DFT results

According to HSE06, neutral V<sub>Ni</sub> in Ni<sub>4</sub>CaSb<sub>2</sub> in P4<sub>2</sub>/mnm (28 atoms per supercell) has a DOS within ~0.4 eV of E<sub>F</sub> of 0.556 states/eV per atom.
According to rVV10, MoTaS<sub>2</sub>Se<sub>2</sub> in Pmc2<sub>1</sub> has a DOS within ~0.4 eV of E<sub>F</sub> of 0.532 states/eV per atom.